According to PBEsol+DMFT, Lu2Co2Al (Immm, No. 71) has a calculated bandgap of 0.0 eV.

At the r2SCAN+rVV10 level, GeSc2STe3 (R3m, No. 160) (+1% biaxial strain parallel to (0001)) shows an out-of-plane strain ε⊥ for the (0001) orientation of -0.585 %.

According to PET-OMat-S (machine-learned potential), K2RbPS4 (I-42m, No. 121) (remark: without LO-TO splitting) has a highest optical phonon frequency at Γ of 510 1/cm.

According to r2SCAN+rVV10, Ca4AsSe2Cl (I4/mmm) has an average volume per atom of 26 Å^3/atom.

According to GGA-PBEsol, Hg4SnS4Te (R3m, No. 160) has an average volume per atom of 22 Å^3/atom.

According to SevenNet-0 (machine-learned potential), Ag2ZnSiS4 (I-4, No. 82) (remark: without LO-TO splitting) has a highest optical phonon frequency at Γ of 437 1/cm.

According to GGA-PBEsol, ZnIn4N4S (R3m) (-1% biaxial strain in the (0001) plane) has a lowest Γ-point phonon frequency excluding acoustic modes (imaginary reported as negative) of 41.18 1/cm.

According to SevenNet-0 (machine-learned potential), HfPtRhIn (F-43m, No. 216) has an E_f of -0.8 eV/atom.

According to BEEF-vdW, Y6InBiO2 (Fm-3m, No. 225) has a mean density of states in a window of roughly ±0.4 eV centred on EF of 0.891 states/eV per atom.

At the WC level, AlB3P2As2 (P3m1, No. 156) shows a calculated bandgap of 0.0 eV.

According to PET-OMat-S (machine-learned potential), L21 GdPd2In ((001) in-plane biaxial strain of +2%, no out-of-plane cell relaxation) has a strain energy of 9.408 meV/atom and an average in-plane normal stress (+ tensile, − compressive) of 3.557 GPa.

According to r2SCAN+D3(BJ)-ATM, BaBi2O4 (C2/m, No. 12) (6 GPa) has a calculated bandgap of 2.9 eV.